hexagonal SbSi3N3 (space group P63mc) by DFT-HSE06 => theoretical least direct gap 2.68 eV, theoretical band gap with spin-orbit coupling 2.38 eV, density 3.94 g/cm³, energy above competing phases 365 meV/atom